DFT results

Within PBEsol, CNZr2 [#123] is found to have a bulk modulus of 254 GPa.

Within PET-OMAD-S (machine-learned potential), Ga4PSb3 [#38] is found to have a volume of 26.2 Å³/atom.